{"compound": "HfO2", "space_group": "Pca21", "system": "Ti on Hf's site next to a vacancy of O, charge -1, spin 1/2, on the O site with 4 Hf at a mean 2.18 Å, about C1 symmetry, nucleus: Hf with 6 O at 2.04 to 2.21 Å, 3.35 Å from the atom with the most spin", "method": "r²SCAN on HSE06 geometries", "remark": "the electron may be partly the host's own", "net spin within the atom's Voronoi cell [electrons]": 0.029}